{"compound": "tetragonal AuLaSb2", "space_group": "P4/nmm", "method": "r2SCAN+rVV10", "resistivity times mean free path along worst axis [×10⁻¹⁶ Ω m²]": 148}
{"compound": "SrAgAl3", "space_group": "I4mm", "method": "r2SCAN", "resistivity times mean free path along worst axis [×10⁻¹⁶ Ω m²]": 16.2}
{"compound": "hexagonal Sn2Ga3CuCa3", "space_group": "P-62m", "method": "r2SCAN", "resistivity times mean free path along worst axis [×10⁻¹⁶ Ω m²]": 35.3}
{"compound": "tetragonal SnGaAu2Ba", "space_group": "P4/nmm", "method": "r2SCAN", "resistivity times mean free path along worst axis [×10⁻¹⁶ Ω m²]": 27.5}
{"compound": "orthorhombic AlCu2Pt5", "space_group": "Pbam", "method": "r2SCAN", "resistivity times mean free path along worst axis [×10⁻¹⁶ Ω m²]": 17.1}
{"compound": "Na2Cd2F7", "space_group": "Cmmm", "method": "r2SCAN", "resistivity times mean free path along worst axis [×10⁻¹⁶ Ω m²]": 61.5, "spin polarisation of current [%]": -100}
{"compound": "tetragonal Zn2Pt5Mn", "space_group": "I4/mmm", "method": "r2SCAN", "resistivity times mean free path along worst axis [×10⁻¹⁶ Ω m²]": 23.0}
{"compound": "monoclinic Pt6PdFe2", "space_group": "C2/m", "method": "r2SCAN", "resistivity times mean free path along worst axis [×10⁻¹⁶ Ω m²]": 15.6, "spin polarisation of current [%]": 41}